Sr₂Zn₃Al₄Si [P-4m2], neutral Al self-interstitial, calculated in a cell of 30 atoms | r2SCAN | maximum displacement of a host atom from its unrelaxed position 0.521 angstrom
SnGe5SeTe5 [P1], Sb substituting for Sn, 1 in 4 | PBEsol | a-axis lattice constant 4.176 angstrom | cell parameter along the b axis 7.232 angstrom | unit-cell parameter c 11.25 angstrom | doped-site bond distance d_avg, averaged over the 6 nearest neighbours 3.029 angstrom | per-atom volume change ΔV/V_0 -0.428 %